DFT results

Hg1 Pb2 Se5 Sn2 [Cm, no. 8] | GGA-PBEsol | E_f -0.42 eV/atom